Simulation summary

formula	case	method	remark	result
boron substituted on an Si site at the coincidence interface of tetragonal WSi2(110) with Si-terminated 3C-polytype SiC(111)	substituting on the most compressed Si site, one solute atom per 0.71 nm², matched at 4:9 surface cells, rotated by 0.2°, SiC strained by -1.7% and -2.5%	r²SCAN	not checked against measurements; an idealized interface, with no sites tried inside the SiC	segregation energy E_seg (zero: solute substituting in bulk WSi2, negative: bound) 0.27 eV
B substituting for Si at the (114)[1-10] symmetric tilt grain boundary in C11b WSi2	substituting for Si 2.6 Å from the boundary plane, one solute atom per 0.82 nm²	r²SCAN	not checked against measurements	segregation energy E_seg (zero: solute substituting in bulk WSi2, negative: bound) -0.20 eV
Co substituting for Si at the tetragonal WSi2(110)/Ti-terminated TiN(111) coincidence interface	one solute atom per 0.71 nm², matched at 4:9 surface cells, rotated by 0.2°, TiN strained by 1.2% and 0.4%	GGA-PBEsol	not checked against measurements; an idealized interface, with no sites tried inside the TiN	min E_seg vs. substitutional solute in bulk WSi2 (E_seg < 0: segregation favored) -0.86 eV